Calculated properties

Within r2SCAN+D3(BJ)+SOC, hexagonal Ta3Ru2In3 (space group #189) is found to have a formation energy per atom of -0.13 eV per atom.

rhombohedral Cs3NbSeTe3 (space group #160) was studied in WC (remark: doubtful: it includes the strain energy of another functional's geometry), where its formation energy per atom equals -0.85 eV per atom.

Within DFT-r2SCAN, hexagonal Ta4Al3 (space group #191) is found to have a formation energy per atom of -0.26 eV per atom.

LiSrCuCl6 (space group P312) was studied in r2SCAN+D4, where its formation energy per atom equals -1.63 eV per atom.

trigonal Sc3N2 (space group #164) was studied in rSCAN (remark: doubtful: it includes the strain energy of another functional's geometry), where its formation energy per atom equals -1.79 eV per atom.

tetragonal TaW2Mo5 (space group #139) was studied in LDA+SOC (remark: doubtful: it includes the strain energy of another functional's geometry), where its formation energy per atom equals -0.05 eV per atom.

monoclinic Pt2Si2S5O (space group #8) was studied in rVV10, where its formation energy per atom equals -0.79 eV per atom.

tetragonal Ir2PdGa (space group #123) was studied in DFT-PBEsol, where its formation energy per atom equals -0.05 eV per atom.

orthorhombic MgSnZn2O4 (space group #25) was studied in rVV10, where its formation energy per atom equals -1.76 eV per atom.

orthorhombic Mo2ZrN (space group #65) was studied in rMS-RPBEl, where its formation energy per atom equals -0.33 eV per atom.

infinite-layer CaCuO2 was studied in RPA@r2SCAN (remark: doubtful: it includes the strain energy of another functional's geometry), where its formation energy per atom equals -1.95 eV per atom.

Within DFT-r2SCAN, trigonal GaAl2BP4 (space group #156) is found to have a formation energy per atom of -0.41 eV per atom.

Within r2SCAN+rVV10, tetragonal BaAuSn3 (space group #107) is found to have a formation energy per atom of -0.59 eV per atom.

Within TM, In2GaSb2As (space group P3m1) (remark: doubtful: it includes the strain energy of another functional's geometry) is found to have a formation energy per atom of -0.08 eV per atom.

Within WC, cubic Sr3SbBr3 (space group #221) is found to have a formation energy per atom of -1.87 eV per atom.

hexagonal ZrPtAl (space group #189) was studied in DFT-HSE06, where its formation energy per atom equals -1.22 eV per atom.

LiY4Zn2Al (space group R-3m) was studied in DFT (LDA) (remark: doubtful: it includes the strain energy of another functional's geometry), where its formation energy per atom equals -0.25 eV per atom.

cubic MgCaAuAg (space group #216) was studied in DFT (LDA), where its formation energy per atom equals -0.50 eV per atom.

kesterite CuAgZnSnS4 was studied in DFT-HSE06 (remark: doubtful: it includes the strain energy of another functional's geometry), where its formation energy per atom equals -0.51 eV per atom.

Within MACE-MPA-0 (machine-learned potential), hexagonal LuZrZn6 (space group #187) is found to have a formation energy per atom of -0.28 eV per atom.

Within DFT (LDA), cubic ZrSnPt6 (space group #225) is found to have a formation energy per atom of -0.70 eV per atom.

Within DFT (LDA), tetragonal NaCaP (space group #129) (remark: doubtful: it includes the strain energy of another functional's geometry) is found to have a formation energy per atom of -0.84 eV per atom.

Within DFT-r2SCAN, orthorhombic Mg3HgS4 (space group #65) is found to have a formation energy per atom of -1.24 eV per atom.

Within DFT-PBEsol, TaNi2 (space group Fd-3m) is found to have a formation energy per atom of -0.26 eV per atom.